Computed values

formula & symmetry & system & functional & remark & result \\
\hline
trigonal Al6NP4As & P3m1 & at 2 GPa & DFT-HSE06 & - & onset of strong absorption (10 per μm) 4.221 eV; reflectance at 589 nm 22.54 %; refractive index at 589 nm 2.807; extinction coefficient at 589 nm 0.051; refractive index at 193 nm 2.351; extinction coefficient at 193 nm 3.039 \\
trigonal HfSn2PtS8 & P3m1 & - & GW (G0W0@HSE06) & - & onset of strong absorption (10 per μm) 2.572 eV; reflectance at 589 nm 27.85 %; refractive index at 589 nm 3.235; extinction coefficient at 589 nm 0.000; refractive index at 193 nm 2.833; extinction coefficient at 193 nm 1.746 \\
Ca3NiMnO6 & R-3c & -2.4% biaxial strain in the (11-20) plane & DFT-HSE06 & not the ground state & onset of strong absorption (10 per μm) 4.915 eV; reflectance at 589 nm 12.19 %; refractive index at 589 nm 2.073; extinction coefficient at 589 nm 0.000; refractive index at 193 nm 2.156; extinction coefficient at 193 nm 0.820 \\
C5N4 & R3c & +3% biaxial strain in the (11-20) plane & r²SCAN+rVV10 & - & onset of strong absorption (10 per μm) 6.404 eV; reflectance at 589 nm 7.431 %; refractive index at 589 nm 1.750; extinction coefficient at 589 nm 0.000; refractive index at 193 nm 2.647; extinction coefficient at 193 nm 0.158 \\
Na2LiAsSe4 & I-4 & - & DFT-HSE06 & - & onset of strong absorption (10 per μm) 3.222 eV; reflectance at 589 nm 17.00 %; refractive index at 589 nm 2.403; extinction coefficient at 589 nm 0.005; refractive index at 193 nm 2.293; extinction coefficient at 193 nm 1.486 \\
monoclinic CdGeZn2O4 & P2/m & - & DFT-HSE06 & - & onset of strong absorption (10 per μm) 2.879 eV; reflectance at 589 nm 20.33 %; refractive index at 589 nm 2.642; extinction coefficient at 589 nm 0.000; refractive index at 193 nm 1.840; extinction coefficient at 193 nm 1.469 \\
orthorhombic BeMg2SeTe2 & Imm2 & - & HSEsol & - & onset of strong absorption (10 per μm) 4.234 eV; reflectance at 589 nm 18.00 %; refractive index at 589 nm 2.474; extinction coefficient at 589 nm 0.000; refractive index at 193 nm 2.176; extinction coefficient at 193 nm 2.419 \\
orthorhombic GaAlPAs & Pmm2 & - & LC-ωPBE & - & onset of strong absorption (10 per μm) 7.130 eV; reflectance at 589 nm 15.95 %; refractive index at 589 nm 2.330; extinction coefficient at 589 nm 0.000; refractive index at 193 nm 3.045; extinction coefficient at 193 nm 0.016 \\
trigonal ordered Cd0.625Hg0.375S & P3m1 & P3m1 order with 12% unlike pairs & DFT-HSE06 & - & onset of strong absorption (10 per μm) 2.712 eV; reflectance at 589 nm 20.02 %; refractive index at 589 nm 2.587; extinction coefficient at 589 nm 0.267; refractive index at 193 nm 2.274; extinction coefficient at 193 nm 1.123 \\
In2AlBAs4 & Amm2 & on the lattice of In2AlBP4 & DFT-r2SCAN & - & onset of strong absorption (10 per μm) 2.094 eV; reflectance at 589 nm 33.62 %; refractive index at 589 nm 3.694; extinction coefficient at 589 nm 0.478; refractive index at 193 nm 1.559; extinction coefficient at 193 nm 2.882 \\
monoclinic TiSeS4 & P2/m & - & r²SCAN+D3(BJ) & - & onset of strong absorption (10 per μm) 1.101 eV; reflectance at 589 nm 36.76 %; refractive index at 589 nm 3.108; extinction coefficient at 589 nm 1.668; refractive index at 193 nm 0.742; extinction coefficient at 193 nm 2.045 \\
cubic silicon tetrachloride & I-43m & - & r²SCAN+rVV10 & - & onset of strong absorption (10 per μm) 6.937 eV; reflectance at 589 nm 5.964 %; refractive index at 589 nm 1.646; extinction coefficient at 589 nm 0.000; refractive index at 193 nm 2.002; extinction coefficient at 193 nm 0.000 \\
trigonal SrSbAsO6 & P312 & +3% shear strain between [1-100] and [0001] & DFT-PBEsol & - & onset of strong absorption (10 per μm) 4.159 eV; reflectance at 589 nm 11.19 %; refractive index at 589 nm 2.005; extinction coefficient at 589 nm 0.000; refractive index at 193 nm 1.940; extinction coefficient at 193 nm 0.230 \\
tetragonal La2Ti2O5Se2 & I4/mmm & - & DFT-r2SCAN & - & onset of strong absorption (10 per μm) 2.483 eV; reflectance at 589 nm 24.56 %; refractive index at 589 nm 2.955; extinction coefficient at 589 nm 0.156; refractive index at 193 nm 2.308; extinction coefficient at 193 nm 1.545 \\
monoclinic Sr4GeSeCl2 & P2/m & - & DFT-r2SCAN & - & onset of strong absorption (10 per μm) 1.435 eV; reflectance at 589 nm 21.84 %; refractive index at 589 nm 2.460; extinction coefficient at 589 nm 0.786; refractive index at 193 nm 1.677; extinction coefficient at 193 nm 0.897 \\
rhombohedral La6IrO12 & R-3 & - & DFT-PBEsol & doubtful: two programs disagree under PBEsol & onset of strong absorption (10 per μm) 1.492 eV; reflectance at 589 nm 20.43 %; extinction coefficient at 589 nm 1.051 \\